Computed values

1. orthorhombic SrCuO₂, (100) surface plane, 7.2 Å thick layer: HSE06 (remark: doubtful: it includes the strain energy of another functional's geometry) surface energy 0.89 J/m^2
2. tetragonal Nb₂Co₂In [P4/mbm], (100) surface plane, 3.5 Å thick layer: PET-OMat-S (machine-learned potential) surface energy 1.97 J/m^2
3. orthorhombic K₂VCl₃F [Immm], (010) surface plane, 12.2 Å thick layer: r2SCAN+rVV10 (remark: not the ground state; doubtful: it includes the strain energy of another functional's geometry) surface energy 0.41 J/m^2
4. orthorhombic MnRhP [Pnma], (001) surface plane, 7.0 Å thick layer: HSE06 (remark: doubtful: it includes the strain energy of another functional's geometry) surface energy 1.43 J/m^2
5. hexagonal Li₂Ba₂SbBi [P6̄m2], (112̄0) surface plane, 7.4 Å thick layer: HSE06 surface energy 0.69 J/m^2
6. tetragonal Hf₂Au₃ [P4/nmm], (100) surface plane, 3.5 Å thick layer: HSE06 (remark: doubtful: it includes the strain energy of another functional's geometry) surface energy 1.73 J/m^2
7. AlGeO3 [P-31m], (11-20) surface, 9.7 Å film: PBEsol surface energy 1.48 J/m^2
8. orthorhombic Ag₂SbTe₂Se [Cmc2₁], (010) surface plane, 10.8 Å thick layer: MACE-MPA-0 (machine-learned potential) surface energy 0.11 J/m^2
9. Cd2ZnTe3 [Cc], (010) surface, 6.7 Å film: PBEsol surface energy 0.31 J/m^2
10. orthorhombic CoNi₃Al₃ [Imm2], (100) surface plane, 5.3 Å thick layer: PBEsol surface energy 2.07 J/m^2
11. tetragonal UIr₂Si₂ [P4/nmm], (100) surface plane, 6.1 Å thick layer: PBEsol+SOC (remark: not the ground state) surface energy 2.20 J/m^2
12. orthorhombic KAuSe [Cmcm], (010) surface plane, 12.2 Å thick layer: HSE12s (remark: doubtful: it includes the strain energy of another functional's geometry) surface energy 0.17 J/m^2
13. tetragonal PdNiAu₆ [I4/mmm], (100) surface plane, 4.0 Å thick layer: HSE06 (remark: doubtful: it includes the strain energy of another functional's geometry) surface energy 0.88 J/m^2
14. tetragonal SrRu₂SiP [I4mm], (100) surface plane, 8.2 Å thick layer: BEEF-vdW (remark: doubtful: it includes the strain energy of another functional's geometry) surface energy 1.67 J/m^2
15. orthorhombic Sc₂Si₃ [Fdd2], (100) surface plane, 4.5 Å thick layer: HSE06 (remark: doubtful: it includes the strain energy of another functional's geometry) surface energy 1.20 J/m^2
16. BaCd2 [Imma], (110) surface, 6.6 Å film: PBEsol surface energy 0.68 J/m^2
17. monoclinic CoNiInSb [P2₁], (100) surface plane, 19.4 Å thick layer: r2SCAN surface energy 0.55 J/m^2
18. monoclinic Ag₂CuIn₄ [C2/m], (001) surface plane, 10.8 Å thick layer: HSE06 (remark: doubtful: it includes the strain energy of another functional's geometry) surface energy 0.63 J/m^2
19. hexagonal Ti₄GaGeN₂ [P6̄m2], (112̄0) surface plane, 7.5 Å thick layer: vdW-DF3-opt1 (remark: doubtful: it includes the strain energy of another functional's geometry) surface energy 2.30 J/m^2
20. YNi2CuGa4 [R-3m], (11-20) surface, 6.1 Å film: r2SCAN+rVV10 surface energy 1.46 J/m^2
21. La2SbSe [R-3m], (11-20) surface, 6.6 Å film: vdW-DF-cx (remark: doubtful: it includes the strain energy of another functional's geometry) surface energy 1.15 J/m^2
22. rhombohedral MgTiN₂ [R3̄m], (112̄0) surface plane, 4.5 Å thick layer: HSE06 surface energy 3.06 J/m^2
23. orthorhombic CoAl₂TeO₈ [Cmmm], (010) surface plane, 9.5 Å thick layer: HSE06 (remark: doubtful: it includes the strain energy of another functional's geometry) surface energy 0.61 J/m^2
24. tetragonal Mg₄AgCu [I422], (100) surface plane, 6.5 Å thick layer: HSE06 (remark: doubtful: it includes the strain energy of another functional's geometry) surface energy 0.98 J/m^2